Simulation summary

| formula | symmetry | system | method | remark | result |
|---|---|---|---|---|---|
| SnZrS2Se2 | - | two-dimensional structure | DFT-PBEsol | - | mean distance to the nearest neighbour 2.608 Å; height between the outermost atoms 3.289 Å; lattice constant a 3.659 Å; lattice constant b 6.498 Å; mean distance from the Zr site to its 6 nearest neighbours 2.643 Å |
| Zn2SnPbW2O12 | P-3 | in the unit cell of Zn2SnGeW2O12 | DFT-PBEsol | - | mean distance to the nearest neighbour 1.929 Å; mean distance from the Pb site to its 6 nearest neighbours 2.127 Å |
| BaMn2F6 (barium manganese fluoride) | P-31m | in the unit cell of SrMn2F6 | DFT-PBEsol | - | mean distance to the nearest neighbour 2.128 Å; mean distance from the Ba site to its 6 nearest neighbours 2.523 Å |
| H4FeO2Br2 | C2/m | 90° spiral spin structure | DFT-PBEsol | - | mean distance to the nearest neighbour 1.391 Å |
| Pd-Au-Cu-Sn compound Pd4AuCuSn4 | Pm | +3.6% strain along [010], no Poisson relaxation | DFT-r2SCAN | - | mean distance to the nearest neighbour 2.676 Å; shortest distance from Pd to its first shell of neighbours 2.597 Å; longest distance from Pd to its first shell of neighbours 3.114 Å |
| CoPt7Ge4 (cobalt platinum germanide) | Pm | (001)-plane biaxial strain: +3%, cell clamped out of plane | DFT-PBEsol | - | mean distance to the nearest neighbour 2.481 Å; shortest distance from Pt to its first shell of neighbours 2.454 Å; longest distance from Pt to its first shell of neighbours 3.359 Å |
| Ca2TiBiO6 (calcium titanium bismuth oxide) | R3 | in the unit cell of Ca2SnBiO6 | DFT-r2SCAN | - | mean distance to the nearest neighbour 2.099 Å; mean distance from the Ti site to its 6 nearest neighbours 2.022 Å |
| V4AuAlB2 (vanadium gold aluminum boride) | P-6m2 | in the unit cell of V4AuAlC2 | DFT-r2SCAN | - | mean distance to the nearest neighbour 2.212 Å; mean distance from the B site to its 6 nearest neighbours 2.045 Å |
| Fe-Co-Ga compound Fe5CoGa2 | Pbam | -1.5% strain along [100], no Poisson relaxation | DFT-PBEsol | - | mean distance to the nearest neighbour 2.496 Å; shortest distance from Fe to its first shell of neighbours 2.501 Å; longest distance from Fe to its first shell of neighbours 2.570 Å |
| SrCdS2O8 | R-3 | in the unit cell of SrMgS2O8 | DFT-r2SCAN | - | mean distance to the nearest neighbour 1.641 Å; mean distance from the Cd site to its 6 nearest neighbours 2.272 Å |
| In3Te4 | R-3m | +1.6% uniaxial strain along [1-100], other dimensions held | r²SCAN+D3(BJ) | - | mean distance to the nearest neighbour 2.938 Å; shortest distance from Te to its first shell of neighbours 2.871 Å; longest distance from Te to its first shell of neighbours 3.266 Å |
| Ta-Nb-Ru-Co compound Ta3NbRu3Co | Amm2 | shear strain of +3% between the [100] and [001] directions | DFT-r2SCAN | - | mean distance to the nearest neighbour 2.593 Å; shortest distance from Ta to its first shell of neighbours 2.494 Å; longest distance from Ta to its first shell of neighbours 3.188 Å |
| cubic Mn3B7O13Br | - | 120° magnetic order | DFT-PBEsol | - | mean distance to the nearest neighbour 1.599 Å |
| CH7N7O4 | Pc | (001)-plane biaxial strain: +1.5%, cell clamped out of plane | HSE06+D3 | - | mean distance to the nearest neighbour 1.115 Å; shortest distance from N to its first shell of neighbours 1.007 Å; longest distance from N to its first shell of neighbours 1.362 Å |
| LiSb3O4Br2 | Amm2 | +2% biaxial strain in the (100) plane, other dimensions held | DFT-HSE06 | - | mean distance to the nearest neighbour 2.352 Å; shortest distance from Br to its first shell of neighbours 3.225 Å; longest distance from Br to its first shell of neighbours 4.523 Å |
| V2PSe2 | R-3m | in the unit cell of Ti2PSe2 | rev-vdW-DF2 | - | mean distance to the nearest neighbour 2.446 Å; mean distance from the V site to its 6 nearest neighbours 2.467 Å |
| germanium carbide (GeC) | P3m1 | (0001)-plane biaxial strain: -3%, cell clamped out of plane | r²SCAN+rVV10 | - | mean distance to the nearest neighbour 1.852 Å; shortest distance from C to its first shell of neighbours 1.677 Å; longest distance from C to its first shell of neighbours 1.980 Å |
| InGaAlSb3 (indium gallium aluminum antimonide) | Cm | +3% strain along [001], no Poisson relaxation | DFT-HSE06 | - | mean distance to the nearest neighbour 2.715 Å; shortest distance from Sb to its first shell of neighbours 2.685 Å; longest distance from Sb to its first shell of neighbours 2.859 Å |
| CdHg3Se3Te | Amm2 | in the unit cell of MgHg3Se3Te | DFT-r2SCAN | - | mean distance to the nearest neighbour 2.678 Å; mean distance from the Cd site to its 4 nearest neighbours 2.678 Å |
| Co-Fe compound Co5Fe | Cmmm | in the unit cell of Cu5Fe | DFT-r2SCAN | - | mean distance to the nearest neighbour 2.502 Å; mean distance from the Co site to its 12 nearest neighbours 2.543 Å |
| Nb2Ni | P4/nmm | on the lattice of Nb2Pd | DFT-r2SCAN | - | mean distance to the nearest neighbour 2.743 Å; mean distance from the Ni site to its 14 nearest neighbours 2.908 Å |
| Ti-Au compound TiAu2 | I4/mmm | shear strain of +2.4% between the [100] and [001] directions | DFT-PBEsol | - | mean distance to the nearest neighbour 2.762 Å; shortest distance from Au to its first shell of neighbours 2.762 Å; longest distance from Au to its first shell of neighbours 2.833 Å |
| BTe | Fmm2 | shear strain of +3.38% between the [010] and [100] directions | r²SCAN+rVV10 | - | mean distance to the nearest neighbour 2.005 Å; shortest distance from Te to its first shell of neighbours 2.300 Å; longest distance from Te to its first shell of neighbours 2.306 Å |
| MgSnAs2O8 | C2/m | in the unit cell of MgSnP2O8 | DFT-HSE06 | - | mean distance to the nearest neighbour 1.721 Å; mean distance from the As site to its 4 nearest neighbours 1.680 Å |
| V2SnPt2S10 (vanadium tin platinum sulfide) | Cm | in the unit cell of V2SnPt2Se10 | rVV10 | - | mean distance to the nearest neighbour 2.441 Å; mean distance from the S site to its 3 nearest neighbours 2.512 Å |
| Sr-Ba compound Sr5Ba | P4/mmm | in the unit cell of Sr5Ca | DFT-PBEsol | - | mean distance to the nearest neighbour 3.989 Å; mean distance from the Ba site to its 8 nearest neighbours 4.040 Å |
| silver tetrathioarsenate (Ag3AsS4) | Pmn21 | shear strain of +6.75% between the [100] and [010] directions | DFT-HSE06 | - | mean distance to the nearest neighbour 2.319 Å; shortest distance from As to its first shell of neighbours 2.174 Å; longest distance from As to its first shell of neighbours 2.193 Å |
| Mg3La4Ge (magnesium lanthanum germanide) | P4/mmm | (110)-plane biaxial strain: +1.5%, cell clamped out of plane | DFT-r2SCAN | - | mean distance to the nearest neighbour 3.322 Å; shortest distance from Mg to its first shell of neighbours 3.435 Å; longest distance from Mg to its first shell of neighbours 4.022 Å |
| gold (Au) | Cmcm | - | DFT-r2SCAN | doubtful: the k-mesh, or the interpolation on it, may be too coarse | mean distance to the nearest neighbour 2.824 Å; lattice constant a 2.824 Å; lattice constant b 5.147 Å; mean distance from the Au site to its 4 nearest neighbours 2.880 Å |
| MnP-type NiSi | Pnma | +1.8% shear strain between [001] and [100] | DFT-r2SCAN | - | mean distance to the nearest neighbour 2.264 Å; shortest distance from Ni to its first shell of neighbours 2.249 Å; longest distance from Ni to its first shell of neighbours 2.699 Å |
| Mo6Pt7 | R-3m | on the lattice of Ta6Pt7 | DFT-PBEsol | - | mean distance to the nearest neighbour 2.642 Å; mean distance from the Mo site to its first shell of neighbours 3.021 Å |
| BaLi4Sb2 | R-3m | +2.25% shear strain between [0001] and [11-20] | DFT-r2SCAN | - | mean distance to the nearest neighbour 2.905 Å; shortest distance from Li to its first shell of neighbours 2.768 Å; longest distance from Li to its first shell of neighbours 3.207 Å |